{"formula": "PtAu", "sg": "P-6m2", "case": "+0.75% biaxial strain in the (0001) plane", "xc": "EAM (force field)", "lowest optical-branch frequency at the BZ center (negative for an imaginary mode) [cm^-1]": 67.28}